Computed values

r2SCAN predicts that Rb2BiTaO6 (Fm-3m) has a formation energy of -2.0 eV per atom. r2SCAN gives rhombohedral rubidium hexafluoroiridate(V) (R-3, rhombohedral) a formation energy of -2.1 eV per atom. r2SCAN gives monoclinic zinc hexathiohypodiphosphate (C2/m, monoclinic) a formation energy of -0.5 eV per atom. r2SCAN predicts that hexagonal iron beryllium germanide Fe3Be2Ge (P6/mmm, hexagonal) has a formation energy of 0.2 eV per atom. r2SCAN+U gives MgMn4O8 (Imm2) a formation energy of -2.1 eV per atom. r2SCAN+D4 predicts that RhO(OH) (Fdd2) has a formation energy of -1.0 eV per atom. r2SCAN+D3 predicts that rhombohedral nitrogen pentachloride (R3m, rhombohedral) has a formation energy of 0.2 eV per atom. In the lab, MnSO4 (Cmcm) shows a formation enthalpy of -1064 kJ/mol (298 K). PBE predicts that tetragonal manganese sulphate (I41/amd, tetragonal) has a formation energy of -1.3 eV per atom. r2SCAN predicts that tetragonal BaRhSbF (P4/nmm, tetragonal) (no spin) has a formation energy of -2.1 eV per atom. r2SCAN predicts that ThRhC (P42/mmc) has a formation energy of -0.5 eV per atom. r2SCAN gives trigonal TiVCS (P-3m1, trigonal) a formation energy of -1.1 eV per atom. r2SCAN gives cubic Ti-Tl compound Ti3Tl (Pm-3m, cubic) (no spin) a formation energy of 0.0 eV per atom. r2SCAN+U gives orthorhombic cobalt tungsten chloride CoWCl5 (Cmme, orthorhombic) a formation energy of -1.0 eV per atom. r2SCAN predicts that tetragonal Sc-Fe compound ScFe12 (I4/mmm, tetragonal) has a formation energy of 0.0 eV per atom. r2SCAN+U predicts that monoclinic barium dysprosium iron oxide BaDyFe4O7 (C2, monoclinic) has a formation energy of -2.2 eV per atom. PBE gives rhombohedral Ta3B4C (R-3m, rhombohedral) a formation energy of -0.7 eV per atom. r2SCAN gives monoclinic BeB2O4 (Cc, monoclinic) (no spin) a formation energy of -2.7 eV per atom. r2SCAN gives tetragonal rubidium cadmium indium phosphide RbCdIn2P3 (P42/mmc, tetragonal) a formation energy of -0.4 eV per atom. PBE gives rhombohedral sodium rhodium oxide NaRhO2 (R-3m, rhombohedral) a formation energy of -1.1 eV per atom. r2SCAN gives Ba2TbNbO6 (I4/m) a formation energy of -3.4 eV per atom. r2SCAN+rVV10 predicts that triclinic hafnium tantalum niobium oxide HfTaNbO7 (P1, triclinic) (no spin) has a formation energy of -3.3 eV per atom. r2SCAN+rVV10 gives triclinic rhenium chloride Re3Cl13 (P1, triclinic) a formation energy of -0.8 eV per atom. r2SCAN gives tetragonal Li-Ti-Ag compound Li10Ti2Ag7 (I4/mmm, tetragonal) a formation energy of -0.1 eV per atom. r2SCAN predicts that LaGa2Si2 (R-3m) has a formation energy of -0.4 eV per atom.